r2SCAN run on brannerite-type ZnV2O6, under biaxial strain of +3% in the (010) plane, other dimensions fixed (remark: doubtful) finished: mean electron mass = 1.93 electron masses
vdW-DF2 run on Pd3Si4 (space group R-3m) (remark: doubtful: it relaxed to a cell whose proportions differ from the given one's by over 8%) finished: calculated band gap = 0.00 eV